First-principles data

rhodium(111)/aluminum fluoride (10−10) (rhombohedral trifluoride structure) interface
functional: r2SCAN+rVV10
remark: this method failed a lab check: a work of adhesion's change between two substrates
ideal work of separation: 0.26 J/m2
work of adhesion (limited to the metal's work of cohesion): 0.26 J/m2
Young's contact angle: 155 degrees

film of PtSn2(110) on tin dioxide (100)
functional: r2SCAN+rVV10
remark: this method failed a lab check: work of separation
ideal work of separation: 1.24 J/m2